Compound; System; Functional; Remark; Molecular adsorption energy (negative if bound) [eV]
Ru(0001), with a quarter layer of O in hcp hollows (2×2); "bis(ethylcyclopentadienyl)ruthenium adsorbed on a full inhibitor layer of (dimethylamino)trimethylsilane (bound by SiMe3(NMe2) → SiC3H9* + C2H6N*; 1.1 per nm²), less one molecule per cell,, 1.76 nm² cell"; r²SCAN+rVV10; not checked against measurements; -1.48
native oxide of Co metal (wurtzite CoO(0001) model, 5.7 bridging OH groups per nm²); "tetrakis(dimethylamido)hafnium adsorbed on a full inhibitor layer of ethanol (bound by EtOH + OH* → C2H5O* + H2O; 5.7 per nm²), in-plane cell area 1.40 nm²"; HSE06-D3(BJ)//r²SCAN+rVV10; not checked against measurements; -0.68
a-SiO2 with an OH site density of 4.1 sites/nm²; "TiI4 adsorbed on a full inhibitor layer of (dimethylamino)trimethylsilane (bound by SiMe3(NMe2) + H* → SiC3H9* + C2H7N; 2.8 per nm²), in-plane cell area 1.45 nm²"; rev-vdW-DF2//r²SCAN+rVV10; "not checked against measurements; one patch of a glass that a learned potential made; the slab has a lower form"; -0.42
(110) face of silicon in which every outermost atom carries one hydrogen atom; MoOCl4 adsorbed, in-plane cell area 1.25 nm²; HSE06-D3(BJ)//r²SCAN+rVV10; "not checked against measurements; an electron probably moves on adsorption; its electronic state is in doubt"; -0.72
bare TiN(100) surface; "bis(N,N'-diisopropylacetamidinato)manganese adsorbed on a full inhibitor layer of aniline (bound by aniline → C6H6N* + ½ H2; 4.5 per nm²), less one molecule per cell,, in-plane cell area 1.78 nm²"; optB88-vdW//r²SCAN+rVV10; not checked against measurements; -1.19
Si0.5Ge0.5(100)-(2×1), with one H on each dimer atom; MoOCl4 adsorbed, 1.22 nm² cell; rev-vdW-DF2//r²SCAN+rVV10; "not checked against measurements; an electron probably moves on adsorption; one random arrangement of the alloy"; -0.84
bare W(110) slab; "HfCl4 adsorbed on a full inhibitor layer of aniline (bound by aniline → C6H6N* + ½ H2; 2.7 per nm²), less one molecule per cell,, in-plane cell area 1.48 nm²"; r²SCAN+rVV10; not checked against measurements; -2.68
disordered RuO2 layer on Ru(0001), with 3.8 OH per nm² (a model of ruthenium's native oxide); "HfCl4 adsorbed on a full inhibitor layer of butanethiol (bound by BuSH + OH* → C4H9S* + H2O; 3.8 per nm²), less one molecule per cell,, in-plane cell area 1.57 nm²"; r²SCAN+rVV10; "not checked against measurements; includes a rearrangement of the surface; its electronic state is in doubt; one patch of a glass that a learned potential made; the reference layer relaxed to a lower form"; -1.76
bare Cu(111); "bis(ethylcyclopentadienyl)ruthenium adsorbed on a full inhibitor layer of thiophene (bound by thiophene → C4H3S* + ½ H2; 4.7 per nm²), less one molecule per cell,, 1.48 nm² cell"; rev-vdW-DF2//r²SCAN+rVV10; not checked against measurements; -0.82
hydroxylated m-ZrO2(-111) surface (4.5 bridging OH/nm²); "tetrakis(dimethylamido)zirconium adsorbed on a full inhibitor layer of acetylacetone (enol) (bound by Hacac + OH* → C5H7O2* + H2O; 3.0 per nm²), less one molecule per cell,, in-plane cell area 1.33 nm²"; r²SCAN+rVV10; "not checked against measurements; the reference layer relaxed to a lower form"; -1.09
hydroxylated monoclinic HfO2(-111) slab with a terminal OH density of 2.3 nm⁻² and a bridging OH density of 2.3 nm⁻²; Mo(CO)6 adsorbed, in-plane cell area 1.31 nm²; rev-vdW-DF2//r²SCAN+rVV10; not checked against measurements; -0.64
bare Mo(110) slab; "(cyclopentadienyl)indium adsorbed on a full inhibitor layer of aniline (bound by aniline → C6H6N* + ½ H2; 2.6 per nm²), less one molecule per cell,, in-plane cell area 1.54 nm²"; r²SCAN+rVV10; not checked against measurements; -1.90
amorphous Si3N4 with 4.3 NH2 and 4.3 NH per nm², carrying the product of N-H* + MoCp2H2 → N-MoH2(C5H5)* + CpH; H2 adsorbed, in-plane cell area 1.16 nm²; r²SCAN+rVV10; "not checked against measurements; includes a rearrangement of the surface; one patch of a glass that a learned potential made; the slab has a lower form"; -0.22
a-TiO2 (4.1 OH/nm²) bearing O-Ru(C6H6)(chd·H)* formed by O-H* + Ru(C6H6)(chd) → O-Ru(C6H6)(chd·H)*; H2 adsorbed, in-plane cell area 1.46 nm²; r²SCAN+rVV10; "not checked against measurements; one patch of a glass that a learned potential made"; -0.10
bare TiC(100) surface; tricarbonyl(trimethylenemethane)ruthenium adsorbed, in-plane cell area 1.21 nm²; optB88-vdW//r²SCAN+rVV10; "not checked against measurements; a lower, reacted state exists"; -1.49
amorphous MoO3 with 4.1 × 10¹⁴ OH/cm² (model of Mo native oxide); "MoO2Cl2 adsorbed on a full inhibitor layer of bis(dimethylamino)dimethylsilane (bound by SiMe2(NMe2)2 + H* → SiC4H12N* + C2H7N; 2.0 per nm²), less one molecule per cell,, in-plane cell area 1.46 nm²"; r²SCAN+rVV10; "not checked against measurements; one patch of a glass that a learned potential made"; -0.76